Simulation summary

Formula & Symmetry & System & Theory & Result \\
\hline
(110) Sn$_{4}$Cu surface & No. 68 & film thickness 8.5 Å & DFT-PBE & average nearest-neighbor distance 2.702 Å; vertical distance between the film's topmost and bottommost nuclei 7.253 Å; minimum interatomic distance 2.676 Å \\
(010) Ni$_{3}$Te$_{2}$ surface & No. 11 & film thickness 3.7 Å & DFT-PBEsol & average nearest-neighbor distance 2.372 Å; vertical distance between the film's topmost and bottommost nuclei 2.916 Å; minimum interatomic distance 2.260 Å \\
(11-20) B$_{2}$NP surface & No. 160 & film thickness 5.8 Å & DFT (LDA) & average nearest-neighbor distance 1.563 Å; vertical distance between the film's topmost and bottommost nuclei 5.417 Å; minimum interatomic distance 1.425 Å \\
(110) δ-titanium nitride surface & - & film thickness 7.5 Å & DFT-PBE & average nearest-neighbor distance 2.026 Å; vertical distance between the film's topmost and bottommost nuclei 5.931 Å; minimum interatomic distance 1.982 Å \\
(110) NiCoSi$_{2}$ surface & No. 25 & film thickness 8.7 Å & DFT-PBE & average nearest-neighbor distance 2.309 Å; vertical distance between the film's topmost and bottommost nuclei 6.699 Å; minimum interatomic distance 2.244 Å \\
(010) ordered RuP$_{0.5}$As$_{0.5}$ surface & No. 31 & film thickness 16.9 Å & DFT-PBEsol & average nearest-neighbor distance 2.387 Å; vertical distance between the film's topmost and bottommost nuclei 16.13 Å; minimum interatomic distance 2.303 Å \\
(001) Al$_{12}$W surface & No. 204 & film thickness 3.8 Å & DFT-PBE & average nearest-neighbor distance 2.689 Å; vertical distance between the film's topmost and bottommost nuclei 2.730 Å; minimum interatomic distance 2.680 Å \\
Al (aluminum) & No. 166 & (10-11) slab, film thickness 5.8 Å & DFT (r2SCAN) & average nearest-neighbor distance 2.576 Å; vertical distance between the film's topmost and bottommost nuclei 4.661 Å; minimum interatomic distance 2.543 Å \\
(100) ordered PbSe$_{0.5}$Te$_{0.5}$ surface & No. 12 & film thickness 14.5 Å & DFT-PBEsol & average nearest-neighbor distance 2.977 Å; vertical distance between the film's topmost and bottommost nuclei 13.45 Å; minimum interatomic distance 2.848 Å \\
(100) NiPtGe surface & No. 59 & film thickness 7.0 Å & DFT-PBEsol & average nearest-neighbor distance 2.359 Å; vertical distance between the film's topmost and bottommost nuclei 6.128 Å; minimum interatomic distance 2.296 Å \\
(11-20) anti-CdI2-type CTa$_{2}$ surface & - & film thickness 7.7 Å & DFT-PBEsol & average nearest-neighbor distance 2.120 Å; vertical distance between the film's topmost and bottommost nuclei 6.081 Å; minimum interatomic distance 2.093 Å \\
(11-20) Pd$_{2}$Ir$_{2}$GeSi surface & No. 156 & film thickness 6.2 Å & DFT-PBE & average nearest-neighbor distance 2.434 Å; vertical distance between the film's topmost and bottommost nuclei 4.343 Å; minimum interatomic distance 2.349 Å \\
(11-20) ordered Ta$_{0.5}$Nb$_{0.5}$C surface & No. 187 & film thickness 7.6 Å & DFT-PBEsol & average nearest-neighbor distance 2.129 Å; vertical distance between the film's topmost and bottommost nuclei 5.938 Å; minimum interatomic distance 2.025 Å \\
(001) Pt$_{3}$Li$_{2}$B surface & No. 212 & film thickness 10.1 Å & DFT-PBEsol & average nearest-neighbor distance 2.252 Å; vertical distance between the film's topmost and bottommost nuclei 9.507 Å; minimum interatomic distance 2.039 Å \\
TaHfSe$_{4}$ & No. 10 & two-dimensional (2D) nanosheet, 4 layers thick & PBE+D3(BJ) & average nearest-neighbor distance 2.614 Å; distance between the outermost atomic planes 21.58 Å; average interlayer spacing 6.098 Å \\
(0001) CdSc$_{3}$ surface & No. 194 & film thickness 10.4 Å & DFT-PBE & average nearest-neighbor distance 3.133 Å; vertical distance between the film's topmost and bottommost nuclei 7.857 Å; minimum interatomic distance 3.102 Å \\
(110) SnMgS$_{2}$ surface & No. 123 & film thickness 5.6 Å & DFT-PBE & average nearest-neighbor distance 2.554 Å; vertical distance between the film's topmost and bottommost nuclei 3.080 Å; minimum interatomic distance 2.423 Å \\
PdTeSe & P3m1 & (11-20) surface, 5.8 Å film & DFT-PBEsol & average nearest-neighbor distance 2.514 Å; vertical distance between the film's topmost and bottommost nuclei 3.690 Å; minimum interatomic distance 2.436 Å \\
(100) In$_{3}$AsSb$_{2}$ surface & No. 119 & film thickness 4.6 Å & DFT-PBE & average nearest-neighbor distance 2.738 Å; vertical distance between the film's topmost and bottommost nuclei 3.328 Å; minimum interatomic distance 2.620 Å \\
(010) alpha-tin monosulfide surface & No. 62 & film thickness 8.0 Å & DFT-PBE & average nearest-neighbor distance 2.560 Å; vertical distance between the film's topmost and bottommost nuclei 5.926 Å; minimum interatomic distance 2.519 Å \\
V2HfTa2C5 & Immm & (010) surface, 8.8 Å film & DFT-PBEsol & average nearest-neighbor distance 2.084 Å; vertical distance between the film's topmost and bottommost nuclei 6.778 Å; minimum interatomic distance 1.931 Å \\
FeCo2 & P-3m1 & (0001) surface, 12.3 Å film & DFT-PBE & average nearest-neighbor distance 2.499 Å; vertical distance between the film's topmost and bottommost nuclei 10.26 Å; minimum interatomic distance 2.484 Å \\
(100) CoFe$_{2}$ surface & No. 69 & film thickness 7.0 Å & DFT-PBEsol & average nearest-neighbor distance 2.357 Å; vertical distance between the film's topmost and bottommost nuclei 5.524 Å; minimum interatomic distance 2.334 Å \\
InAlAsBi & R3m & (11-20) surface, 6.7 Å film & DFT (r2SCAN) & average nearest-neighbor distance 2.567 Å; vertical distance between the film's topmost and bottommost nuclei 5.090 Å; minimum interatomic distance 2.413 Å \\